{"formula": "a shorted capacitor of polar (Pca21) Hf0.5Zr0.5O2 (001) between N-ended TiN(111) electrodes", "case": "8 cation planes thick, ordered alloy, rock-salt TiN strained to fit the film, abrupt single-domain model, polarization counted from cubic fluorite, with 1/2 H added for each outermost cation at its top interface", "xc": "r2SCAN+rVV10", "remark": "not checked against measurements; an electrode reconstructed; such voltages were far off in lab checks, mostly with the wrong sign", "built-in potential at zero displacement field (top minus bottom electron barrier) [V]": -0.37}
{"formula": "(001)-oriented polar orthorhombic Hf0.5Zr0.5O2 film (space group Pca2_1) between two short-circuited RuAl(110) electrodes", "case": "8 cation planes thick, ordered alloy, CsCl-type RuAl strained to fit the film, abrupt single-domain model, polarization counted from cubic fluorite, with 1/2 O removed for each outermost cation at its top interface", "xc": "PBEsol on r2SCAN+rVV10 geometries", "remark": "not checked against measurements; such voltages were far off in lab checks, mostly with the wrong sign", "built-in potential at zero displacement field (top minus bottom electron barrier) [V]": -0.19}